Computed values

Within DFT (r2SCAN), Mg2PdZnGa (space group P21/m) is found to have an interband contribution to ε_2 at 0.5 eV of 91, an interband contribution to ε_2 at 0.75 eV of 71, an interband contribution to ε_2 at 1 eV of 55, an interband contribution to ε_2 at 1.25 eV of 39, an interband contribution to ε_2 at 1.5 eV of 24 and an interband contribution to ε_2 at 2 eV of 15.
Within DFT (r2SCAN), YNiPdIn (space group F-43m) is found to have an interband contribution to ε_2 at 0.5 eV of 71, an interband contribution to ε_2 at 0.75 eV of 63, an interband contribution to ε_2 at 1 eV of 27, an interband contribution to ε_2 at 1.25 eV of 14, an interband contribution to ε_2 at 1.5 eV of 12 and an interband contribution to ε_2 at 2 eV of 13.
rock-salt gadolinium monotelluride was studied in r2SCAN+rVV10, where its interband contribution to ε_2 at 3 eV equals 2.1 and its interband contribution to ε_2 at 5 eV equals 9.6.
Sr₂NiIrAl₄ (space group No. 38) was studied in DFT (r2SCAN), where its interband contribution to ε_2 at 0.5 eV equals 63, its interband contribution to ε_2 at 0.75 eV equals 45, its interband contribution to ε_2 at 1 eV equals 29, its interband contribution to ε_2 at 1.25 eV equals 22, its interband contribution to ε_2 at 1.5 eV equals 16 and its interband contribution to ε_2 at 2 eV equals 9.7.
Au(SeH)Se (space group No. 12) was studied in r2SCAN+rVV10, where its interband contribution to ε_2 at 0.5 eV equals 0.34, its interband contribution to ε_2 at 0.75 eV equals 0.58, its interband contribution to ε_2 at 1 eV equals 0.91, its interband contribution to ε_2 at 1.25 eV equals 2.7, its interband contribution to ε_2 at 1.5 eV equals 10 and its interband contribution to ε_2 at 2 eV equals 22.
LaMgIr₂Ga₂ (space group No. 164) was studied in DFT (r2SCAN), where its interband contribution to ε_2 at 0.5 eV equals 52, its interband contribution to ε_2 at 0.75 eV equals 44, its interband contribution to ε_2 at 1 eV equals 36, its interband contribution to ε_2 at 1.25 eV equals 22, its interband contribution to ε_2 at 1.5 eV equals 20 and its interband contribution to ε_2 at 2 eV equals 20.
FePdPtAg (space group P4mm) was studied in DFT (r2SCAN), where its interband contribution to ε_2 at 0.5 eV equals 36, its interband contribution to ε_2 at 0.75 eV equals 38, its interband contribution to ε_2 at 1 eV equals 33, its interband contribution to ε_2 at 1.25 eV equals 22, its interband contribution to ε_2 at 1.5 eV equals 23 and its interband contribution to ε_2 at 2 eV equals 21.
Within DFT (r2SCAN), Y₆Au₅Sn (space group No. 65) is found to have an interband contribution to ε_2 at 0.5 eV of 85, an interband contribution to ε_2 at 0.75 eV of 43, an interband contribution to ε_2 at 1 eV of 25, an interband contribution to ε_2 at 1.25 eV of 17, an interband contribution to ε_2 at 1.5 eV of 14 and an interband contribution to ε_2 at 2 eV of 11.
Within r2SCAN+rVV10, La6Ge2SiSe3 (space group C2/m) is found to have an interband contribution to ε_2 at 3 eV of 8.1 and an interband contribution to ε_2 at 5 eV of 7.5.
Sc4PS3 (space group Cmmm) was studied in DFT (r2SCAN), where its interband contribution to ε_2 at 0.5 eV equals 56, its interband contribution to ε_2 at 0.75 eV equals 15, its interband contribution to ε_2 at 1 eV equals 5.5, its interband contribution to ε_2 at 1.25 eV equals 3.2, its interband contribution to ε_2 at 1.5 eV equals 2.2 and its interband contribution to ε_2 at 2 eV equals 1.8.
Within DFT (r2SCAN), La₃Pt₃Si₇ (space group No. 38) is found to have an interband contribution to ε_2 at 3 eV of 14 and an interband contribution to ε_2 at 5 eV of 8.3.
beta-divanadium nitride (space group No. 162) was studied in DFT (r2SCAN), where its interband contribution to ε_2 at 0.5 eV equals 49, its interband contribution to ε_2 at 0.75 eV equals 52, its interband contribution to ε_2 at 1 eV equals 49, its interband contribution to ε_2 at 1.25 eV equals 40, its interband contribution to ε_2 at 1.5 eV equals 30 and its interband contribution to ε_2 at 2 eV equals 31.